First-principles data

| Compound | Method | Remark | ΔH_rxn(298 K) [eV] |
|---|---|---|---|
| reaction MoOCl4(g) + 4/3 NH3(g) → Mo(s) + 1/6 N2(g) + NO(g) + 4 HCl(g) | ωB97M(2) with measured sublimation enthalpies | the same calculation in ωB97M-V missed its lab check | 3.70 |